aqueous reaction H3PO4 + H4O4Si2 (SMILES O[Si]1(O)O[SiH2]O1) → Si(OH)2(OSiH2OH)(OP(O)(OH)2), 1 M in pure H2O, no dissociation, no explicit solvent waters by ωB97M-V/C-PCM//B3LYP-D4 (remark: checked against only a few measurements) -> Gibbs energy of reaction at 25 °C -85.7 kJ/mol
aq. reaction producing GeF(SiH3)3 + SiH4 from HF + Ge(SiH3)4, 1 M in pure H2O, no dissociation, no explicit solvent waters by PBE0-D3(BJ)/SMD//B3LYP-D4 (remark: checked against only a few measurements; the continuum hydrates HF too weakly) -> Gibbs energy of reaction at 25 °C 3.3 kJ/mol
the aqueous reaction HF + Si(OH)3(OSi(OH)(OSi(OH)3)2) → Si(OH)4 + Si(OH)3(OSiF(OH)(OSi(OH)3)), undissociated molecules at 1 mol/L in pure water, no explicit solvent by LC-ωPBE-D3(BJ)/SMD//B3LYP-D4 (remark: checked against only a few measurements; the continuum hydrates HF too weakly) -> Gibbs energy of reaction at 25 °C -15.1 kJ/mol
aq. reaction producing CH4 + SiF(CH3)3 from Si(CH3)4 + HF, 1 M in pure H2O, no dissociation, no explicit solvent waters by PBE0-D3(BJ)/SMD//B3LYP-D4 (remark: checked against only a few measurements; the continuum hydrates HF too weakly) -> Gibbs energy of reaction at 25 °C -136.2 kJ/mol
aq. reaction producing H2O + SiHF(OH)(GeH3) from SiH2F(GeH3) + H2O2, 1 M in pure H2O, no dissociation, no explicit solvent waters by r²SCAN-D4/SMD//B3LYP-D4 (remark: checked against only a few measurements) -> Gibbs energy of reaction at 25 °C -436.7 kJ/mol
aqueous reaction H2O + H15FOSi10 (SMILES O[Si]1(F)[SiH]2[SiH2][SiH]3[SiH2][SiH]([SiH2]2)[SiH2][SiH]1[SiH2]3) → H17FO2Si10 (SMILES O[Si](O)(F)[SiH]1[SiH2][SiH]2[SiH2][SiH2][SiH2][SiH]([SiH2]2)[SiH2]1), 1 M in pure H2O, no dissociation, no explicit solvent waters by PBE0-D3(BJ)/SMD//B3LYP-D4 (remark: checked against only a few measurements) -> Gibbs energy of reaction at 25 °C -57.9 kJ/mol
aqueous reaction H3PO4 + [Si(OH)3(OB(OH)3)]⁻ → Si(OH)3(OP(O)(OH)2) + [B(OH)4]⁻, 1 M in pure H2O, no dissociation, no explicit solvent waters by DLPNO-CCSD(T)/CBS//B3LYP-D4 plus ωB97M-V/SMD solvation (remark: checked against only a few measurements) -> Gibbs energy of reaction at 25 °C 16.8 kJ/mol
reaction of H3PO4 with In(OH)2(NH2)(H2O) in aqueous solution to form NH3 and P(O)(OH)2(OIn(OH)2(H2O)), 1 M in pure H2O, no dissociation, no explicit solvent waters by PBE0-D3(BJ)/SMD//B3LYP-D4 (remark: checked against only a few measurements) -> Gibbs energy of reaction at 25 °C -9.2 kJ/mol